surface reaction CH3C(CH)O(ads) + O(ads) → CH3C(C)O(ads) + OH(ads) on Ru(10-15) by optB88-vdW//rev-vdW-DF2 (remark: the same calculation in rev-vdW-DF2 missed its lab check) → Ea relative to separately adsorbed reactants 1.31 eV